Simulation summary

Tl substituting for Au at the Σ7 (321)[-111] symmetric tilt grain boundary in fcc Au, one Tl atom per 0.32 nm² of boundary, pulled along its normal at 0 K with the lateral lattice held, 44-site bicrystal 5.1 Å across at its narrowest with boundaries 12 Å apart, strain counted from the clean bicrystal's length, tension positive | r2SCAN | normal component of stress at 0% extension -2.4 GPa | normal component of stress at 3% extension 2.2 GPa | normal component of stress at 6% extension 4.4 GPa
bcc W Σ9(114)[1-10] STGB (interstitial P at the boundary), one P atom per 0.21 nm² of boundary, pulled along its normal at 0 K with the lateral lattice held, 34-site bicrystal 4.5 Å across at its narrowest with boundaries 13 Å apart, strain counted from the clean bicrystal's length, tension positive | RPBE (remark: not fully relaxed) | normal component of stress at 14.25% extension 17.9 GPa | normal component of stress at 15% extension 15.8 GPa
Zr substituting for Al at the Σ9 (221)[1-10] symmetric tilt grain boundary in CsCl-type NiAl, one Zr atom per 0.25 nm² of boundary, pulled along its normal at 0 K with the lateral lattice held, 56-site bicrystal 4.0 Å across at its narrowest with boundaries 14 Å apart, strain counted from the clean bicrystal's length, tension positive | r2SCAN (remark: a lower structure of the boundary may exist) | normal component of stress at 0% extension -4.2 GPa | normal component of stress at 3% extension 3.5 GPa | normal component of stress at 6% extension 9.7 GPa | normal component of stress at 9% extension 14.3 GPa | normal component of stress at 12% extension 17.6 GPa | normal component of stress at 15% extension 19.5 GPa
the Σ3 (111)[1-10] symmetric tilt grain boundary in CsCl-type IrAl, pulled along its normal at 0 K with the lateral lattice held, 32-site bicrystal 4.2 Å across at its narrowest with boundaries 14 Å apart, 450 eV cutoff, strain counted from the clean bicrystal's length, tension positive | r2SCAN (remark: not fully relaxed) | normal component of stress at 15.75% extension 20.3 GPa | normal component of stress at 16.5% extension 19.4 GPa | normal component of stress at 18% extension 20.2 GPa
interstitial O at the Σ5 (210)[001] symmetric tilt grain boundary in fcc Cu, one O atom per 0.14 nm² of boundary, pulled along its normal at 0 K with the lateral lattice held, 30-site bicrystal 3.6 Å across at its narrowest with boundaries 12 Å apart, strain counted from the clean bicrystal's length, tension positive | r2SCAN | normal component of stress at 0% extension -5.9 GPa | normal component of stress at 3% extension 0.8 GPa
Σ3 (111)[1-10] symmetric tilt grain boundary in bcc Mo, pulled along its normal at 0 K with the lateral lattice held, 30-site bicrystal 4.5 Å across at its narrowest with boundaries 14 Å apart, 450 eV cutoff, strain counted from the clean bicrystal's length, tension positive | RPBE | normal component of stress at 0% extension -0.8 GPa | normal component of stress at 3% extension 7.9 GPa | normal component of stress at 6% extension 15.0 GPa | normal component of stress at 9% extension 20.7 GPa | normal component of stress at 12% extension 25.3 GPa | normal component of stress at 15% extension 29.1 GPa
(101)[010] symmetric tilt grain boundary in C11b WSi2, pulled along its normal at 0 K with the lateral lattice held, 24-site bicrystal 3.2 Å across at its narrowest with boundaries 12 Å apart, 450 eV cutoff, strain counted from the clean bicrystal's length, tension positive | PBEsol (remark: not fully relaxed) | normal component of stress at 15.75% extension 23.9 GPa | normal component of stress at 16.5% extension 26.9 GPa | normal component of stress at 18% extension 24.6 GPa
Bi substituting for Al at the Σ7 (321)[-111] symmetric tilt grain boundary in fcc Al, one Bi atom per 0.30 nm² of boundary, pulled along its normal at 0 K with the lateral lattice held, 52-site bicrystal 4.9 Å across at its narrowest with boundaries 14 Å apart, strain counted from the clean bicrystal's length, tension positive | r2SCAN | normal component of stress at 0% extension -3.2 GPa | normal component of stress at 3% extension 0.0 GPa | normal component of stress at 6% extension 2.1 GPa | normal component of stress at 9% extension 3.9 GPa